{"formula": "monoclinic hafnium dioxide", "sg": "P2₁/c", "case": "Hᵢ-Ca_Hf, lowest formation energy configuration for each q", "xc": "r2SCAN", "remark": "the pair may not be bound; not checked against measurements", "relaxation volume (charge -3, Fermi level at the valence band top) [Å³]": 14.6, "relaxation volume (charge -3, Fermi level at the conduction band bottom) [Å³]": 12.0, "slope of the formation energy with tensile biaxial strain in the (001) plane (charge -3, Fermi level at the valence band top) [meV/%]": -244, "slope of the formation energy with tensile strain under uniaxial stress along [100] (charge -3, Fermi level at the valence band top) [meV/%]": -192}
{"formula": "4H-silicon carbide", "case": "defect pair of a vanadium dopant on a silicon site and a gallium dopant on a silicon site, lowest formation energy configuration for each q", "xc": "DD-r2SCAN", "remark": "not checked against measurements", "relaxation volume (charge 0) [Å³]": 6.1, "slope of the formation energy with tensile biaxial strain in the (001) plane (charge 0) [meV/%]": -201, "slope of the formation energy with tensile strain under uniaxial stress along [100] (charge 0, minimum over orientations) [meV/%]": -86, "slope of the formation energy with tensile strain under uniaxial stress along [100] (charge 0, maximum over orientations) [meV/%]": -77}
{"formula": "α-Al2O3", "sg": "R-3c", "case": "Ca on Al's site next to Zn on Al's site, in its lowest form at each charge", "xc": "DD-r2SCAN", "remark": "not checked against measurements", "relaxation volume (charge -1, Fermi level at the valence band top) [Å³]": 17.1, "relaxation volume (charge -1, Fermi level at the conduction band bottom) [Å³]": 9.0}
{"formula": "2H-aluminum nitride", "case": "Ga_Al-C_N, lowest formation energy configuration for each q", "xc": "DD-r2SCAN", "remark": "not checked against measurements", "relaxation volume (charge 0) [Å³]": 5.5, "slope of the formation energy with tensile biaxial strain in the (001) plane (charge 0) [meV/%]": -160, "slope of the formation energy with tensile strain under uniaxial stress along [100] (charge 0, minimum over orientations) [meV/%]": -64, "slope of the formation energy with tensile strain under uniaxial stress along [100] (charge 0, maximum over orientations) [meV/%]": -52}
{"formula": "ordered Hf₀.₅Zr₀.₅O₂", "sg": "Pc", "case": "Y_Hf-C_O, ordered alloy, ground-state structure in each charge state", "xc": "HSE06", "remark": "not checked against measurements", "relaxation volume (charge -1, Fermi level at the valence band top) [Å³]": 10.5, "relaxation volume (charge -1, Fermi level at the conduction band bottom) [Å³]": 8.8, "slope of the formation energy with tensile biaxial strain in the (001) plane (charge -1, Fermi level at the valence band top) [meV/%]": -84, "slope of the formation energy with tensile strain under uniaxial stress along [100] (charge -1, Fermi level at the valence band top) [meV/%]": -51}
{"formula": "wurtzite GaN", "sg": "P63mc", "case": "F on N's site next to Ge on Ga's site, in its lowest form at each charge", "xc": "r2SCAN", "remark": "the pair may not be bound; not checked against measurements", "relaxation volume (charge +3, Fermi level at the valence band top) [Å³]": 9.2, "relaxation volume (charge +3, Fermi level at the conduction band bottom) [Å³]": 26.3, "slope of the formation energy with tensile biaxial strain in the (001) plane (charge +3, Fermi level at the valence band top) [meV/%]": -271, "slope of the formation energy with tensile strain under uniaxial stress along [100] (charge +3, Fermi level at the valence band top, minimum over orientations) [meV/%]": -94, "slope of the formation energy with tensile strain under uniaxial stress along [100] (charge +3, Fermi level at the valence band top, maximum over orientations) [meV/%]": -87}
{"formula": "Si", "sg": "Fd-3m", "case": "Si vacancy at the Frank partial of vacancy type, Burgers vector 1/3⟨111⟩, line along ⟨110⟩, fault plane (111), core structure: 5/7 ring, with every atom fourfold, one defect per 15.4 Å of line", "xc": "r2SCAN", "relaxation volume (in the bulk, charge 0) [Å³]": -21.2}